r2SCANh gives triclinic lithium nickel oxide (Li3Ni5O10) [P1, triclinic] a calculated band gap Eg of 1.4 eV.
r2SCAN predicts that CdGaPS [R3m] has a formation energy per atom of -0.6 eV atom⁻¹.
r2SCAN predicts that Nb2Cr2C3 [C2/m] has a volume of 11 Å³ per atom.
HSE06 predicts that tetragonal As4BeCdGe2 [I-42m, tetragonal] has a volume of 22 Å³ per atom.
PBEsol gives orthorhombic scandium bismuth selenide (Sc4Bi3Se) [Cmmm, orthorhombic] a shear elastic modulus of 38 GPa and a Young's modulus of 96 GPa.
G₀W₀@r2SCAN gives tetragonal Ga4Sb2SeSn [I-42m, tetragonal] an n-type Fermi surface complexity factor Nv*K* from G0W0 of 0.9, an electron effective mass m* from single-shot GW along the axis of smallest mass of 0.04 m₀, a largest principal electron effective mass (G₀W₀) of 0.05 m₀, an assured electron complexity factor (G0W0) of 0.9 and an assured electron DOS mass mde from one-shot GW of 0.04 m₀.
r2SCAN+rVV10 predicts that orthorhombic lithium mercury iodide (LiHgI3) [Cmc21, orthorhombic] has a static relative permittivity of 11.
r2SCAN predicts that hexagonal indium hafnium nitride (InHf3N2) [P63/mmc, hexagonal] has a volume of 15 Å³ per atom.
rev-vdW-DF2 gives orthorhombic cesium gold telluride (CsAuTe) [Pmma, orthorhombic] a crystallographic density Dx of 6.43 g/cm³ and an energy above the lowest-energy combination of other phases of -59 meV per atom.
PBE0 gives tetragonal DyNbO4 an electronic dielectric constant of 4.13, a frequency of the softest optical mode at the Brillouin-zone center of 104 1/cm, a max. Gamma-point phonon frequency (incl. LO/TO splitting) of 851 1/cm and a mean infrared-active phonon frequency of 182 1/cm.
Boltzmann equation in r2SCAN+rVV10 predicts that tetragonal copper beryllium gallium selenide (CuBeGaSe3) [I-42d, tetragonal] (temperature: 300) has an isotropic average of the lattice thermal conductivity tensor at 300 K (Boltzmann transport, r2SCAN meta-GGA) of 10.10 W/m·K, a lattice thermal conductivity along the least conductive direction at 300 K (BTE, r2SCAN) of 8.61 W/m·K, a ratio of maximum to minimum directional lattice thermal conductivity at 300 K from the Boltzmann transport equation with the r2SCAN functional of 1.26, a mean relative phonon linewidth at 300 K (BTE, r2SCAN) of 1.13 % and a relative coherence contribution to the lattice thermal conductivity at 300 K (BTE, r2SCAN) of 1.91 %.
r2SCAN gives rhombohedral scandium gallium oxide (Sc3GaO6) [R-3, rhombohedral] a lattice thermal conductivity κa at 300 K from r2SCAN BTE calculations of 13.08 W/m·K, a b-axis κl at T = 300 K obtained by solving the BTE with the r²SCAN functional of 13.08 W/m·K, a lattice thermal conductivity along [001] at 300 K obtained by solving the BTE with r2SCAN force constants of 12.03 W/m·K, a Λ50 at 300 K (phonon BTE, r2SCAN) of 63.3 nm, an average LTC at 300 K excluding isotope scattering, from r2SCAN Boltzmann transport calculations of 12.76 W/m·K and a τ_4ph⁻¹/τ_tot⁻¹ for heat-carrying modes (r2SCAN-BTE, T = 300 K) of 2.5 %.
r2SCAN gives VFeCo4Ga2 [P4/mmm] a crystallographic density Dx of 8.56 g/cm³, an energy above the lowest-energy combination of other phases of 5 meV per atom, an E_coh per atom of 4.52 eV atom⁻¹ and a N(EF) of 0.38 per eV per atom.
r2SCAN predicts that BaLa3Se4 [R-3m] has a r2SCAN electron-phonon resistivity at 300 K in the lowest-resistivity direction of 33.08 uOhm cm.
PBEsol predicts that the (120) facet of tetragonal titanium molybdenum telluride (Ti4MoTe4) [I4/m, tetragonal] has an E_surf of 0.6 J/m2.
PBE0, of the electrons alone, at long wavelengths gives triclinic barium hafnium oxide (BaHf15O31) [P1, triclinic] a birefringence magnitude of 0.054 and a refractive index (RI) of 2.050.
r2SCAN+rVV10 predicts that defect chalcopyrite HgIn2Se4 has a static relative permittivity of 13.
r2SCAN+rVV10 gives monoclinic Bi3S2Te2 [C2/m, monoclinic] a crystallographic density Dx of 6.99 g/cm³, an energy above the lowest-energy combination of other phases of 146 meV per atom, an E_coh per atom of 2.89 eV atom⁻¹ and a N(EF) of 0.44 per eV per atom.
r2SCAN+rVV10 gives cubic intermetallic Na10SrSn12 [I-43m, cubic] a τ_4ph⁻¹/τ_tot⁻¹ for heat-carrying modes (r2SCAN-BTE, T = 300 K) of 15.1 %.
r2SCAN+rVV10 predicts that the (20-1) monoclinic As2S2Te surface [C2/m, monoclinic] has an E_surf of 0.3 J/m2.
linear response in r2SCAN predicts that rhombohedral zirconium tantalum carbide (Zr2TaC) [R-3m, rhombohedral] has a λep (r2SCAN) of 0.94.
r2SCAN predicts that the (102) surface of CaY2O4 [Pnma] has an E_surf of 1.2 J/m2.
r2SCAN gives monoclinic intermetallic Pr2IrZn [P21/m, monoclinic] (remark: 4f moments left out) a magnetic moment per atom of 0.0 μB/atom.
r2SCAN gives the (100) facet of tetragonal iron aluminum silicide (Fe5Al2Si) [I4/mmm, tetragonal] a work function Φ of 4.7 eV.
r2SCAN's bands fitted to HSE06's (with spin-orbit coupling) gives orthorhombic lanthanum zinc oxide (La2ZnO4) [Pnma, orthorhombic] (temperature: 900, bands: hse06, doping: 19) a signed HSE06+SOC energy gap of the underlying bands (negative = overlap) of 4.36 eV.
r2SCAN gives SrAu3Al3 [Pmmn] a formation energy per atom of -0.6 eV atom⁻¹.
PBE0 predicts that perovskite CaO3Pb has a formation energy per atom of -1.7 eV atom⁻¹.
r2SCAN predicts that rhombohedral Bi6O8S [R-3, rhombohedral] has a shear elastic modulus of 22 GPa and a Young's modulus of 47 GPa.
r2SCAN+rVV10 gives the (010) orthorhombic SSc2Si surface [Cmcm, orthorhombic] a work function Φ of 3.3 eV.
r2SCANh predicts that BaGe2O5 [P21/c] (remark: without LO-TO splitting) has an ω_max(Γ) of 876 1/cm.
r2SCAN gives Ti4Mn2Si5 [Ibam] a crystallographic density Dx of 4.84 g/cm³, an energy above the lowest-energy combination of other phases of 14 meV per atom, an E_coh per atom of 5.08 eV atom⁻¹ and a N(EF) of 0.36 per eV per atom.
r2SCAN predicts that alpha-CN2Sr has a formation energy per atom of -1.0 eV atom⁻¹. Measurements on CN2Sr (phase not stated) find a formation enthalpy of -72.5 kcal/mol (298 K).